First-principles data

With r²SCAN with spin–orbit coupling, we obtain for holes in CaBiO3 (R3) (remark: The undoped crystal's own electrons and holes change the coefficient by 10 μV/K or more up to 10¹⁹ per cm³ at 900 K, and the second set's often at heavier doping and lower temperature too. Those values hang on the gap, and on giving electrons and holes the same relaxation time. r2SCAN usually makes a gap too narrow. HSE06 gives these bands a gap of 1.66 eV) a thermopower S with 1e+18 carriers/cm³ at 300 K of 718 μV/K, a thermopower S with 1e+19 carriers/cm³ at 300 K of 520 μV/K, a thermopower S with 1e+20 carriers/cm³ at 300 K of 322 μV/K and a thermopower S with 1e+21 carriers/cm³ at 300 K of 125 μV/K. With r2SCAN meta-GGA, we obtain for BaGa2GeS6 (P1) (remark: signs depend on the cell's orientation) a piezoelectric stress constant (e21) of -0.09 C/m2, a piezoelectric stress constant (e22) of 0.27 C/m2, a piezoelectric stress constant (e23) of 0.15 C/m2, a piezoelectric stress constant (e24) of 0.07 C/m2, a piezoelectric stress constant (e25) of 0.21 C/m2 and a piezoelectric stress constant (e26) of 0.08 C/m2.